At the r2SCAN level, MnPd₄Pt₄ (space group #139) shows a magnetic moment per atom of 0.72 μB/atom.
According to r2SCAN+rVV10, RbTlBeBr₄ (space group #11) has a formation energy relative to the convex hull of 7 meV atom⁻¹, a cohesive energy of the solid of 3.23 eV atom⁻¹, a density of 4.75 g/cm³ and an E_form (SOC) of -1.348 eV atom⁻¹.
According to r2SCAN, calcium hafnium oxide (space group #140) has a me* (∥ ab) of 1.1 m0 and an electron mass parallel to the c-axis of 0.60 m0.
According to HSE06, KCd₄P₃ (space group #166) has a theoretical bandgap energy of 0.62 eV.
According to r2SCAN, Mg₂VO₃(PO₄) (space group #8) has an average volume per atom of 11.3 Å³ per atom.
At the r2SCAN+rVV10 level, In₂HfBr₅Cl (space group #107) shows a theoretical min. direct gap of 3.15 eV and a theoretical Eg (with SOC) of 2.90 eV.
At the r2SCAN level, Ta3CoGa2C (space group Fd-3m) shows a magnetic moment per atom of 0.00 μB/atom.
According to r2SCAN, ZrGeF₆ (space group #225) has a Zr 4d orbital occupancy per atom of 1.5, an occupied Zr 4d band centre relative to the VBM of -4.65 eV, a Ge 4s orbital occupancy per atom of 1.9, an occupied Ge 4s band centre relative to the VBM of -3.89 eV, a Ge 4p orbital occupancy per atom of 0.7 and an occupied Ge 4p band centre relative to the VBM of -5.02 eV.
According to HSE06, Li4FeWTe2O12 (space group P1) has a theoretical bandgap energy of 0.99 eV.
According to r2SCAN, Y2CuAu3Ga4 (space group P-4m2) has a density of states at the Fermi level of 0.42 per eV per atom.
At the r2SCAN+rVV10 level, CaYAuTe₃ (space group #12) shows a density of states at the Fermi level of 0.020 per eV per atom.
According to r2SCAN, LaPdAgZn (space group #160) has a σ_abs/V for a small spherical nanoparticle in water at λ = 400–700 nm of 26 μm²/μm³ and a σ_abs/V for a small spherical nanoparticle in water at λ = 700–1350 nm of 5.2 μm²/μm³.